We ran r2SCAN on Nd4O4Se3 in Amm2 and found that its K/μ is 2.54, its speed of sound (longitudinal) is 4.51 km/s, its shear-wave speed c_s is 2.29 km/s, its average sound speed v_avg is 2.57 km/s, its Θ_D is 281 K and its lower limit of lattice thermal conductivity is 0.68 W/m-K.
We ran r2SCAN on CaNiRhGe2 in I-4m2 and found that its electric field gradient V_zz at Ca is -1.05 ×10²¹ V/m², its (V_xx − V_yy)/V_zz at the Ca site is 0.00, its magnitude of e²qQ/h at the Ca site is 1.04 MHz, its highest pure quadrupole resonance frequency of calcium is 0.223 MHz, its electric field gradient V_zz at Ni is -1.10 ×10²¹ V/m² and its (V_xx − V_yy)/V_zz at the Ni site is 0.00.